Computed values

CaMo [P4/nmm] by r2SCAN → maximum local magnetic moment 0.19 Bohr magnetons, μ_0M_s 0.01 T, magnitude of the spin polarization at the Fermi level 5 %
GdSc3O6 [Pbca] by r2SCAN (remark: the magnetic order is undecided) → maximum local magnetic moment 6.85 Bohr magnetons, μ_0M_s 0.00 T, magnetic energy difference ΔE = E_other − EFM (lowest-energy other order) -1 meV per magnetic atom
Se₆TaV₂Zr [P6₃] by r2SCAN+rVV10 → maximum local magnetic moment 2.08 Bohr magnetons, μ_0M_s 0.00 T, magnitude of the spin polarization at the Fermi level 10 %, magnetic energy difference ΔE = E_other − EFM (lowest-energy other order) -45 meV per magnetic atom
BiO₅SiTi [P4/nmm] by r2SCAN+U+rVV10 (remark: the magnetic order is undecided) → maximum local magnetic moment 0.16 Bohr magnetons, μ_0M_s 0.09 T, magnitude of the spin polarization at the Fermi level 97 %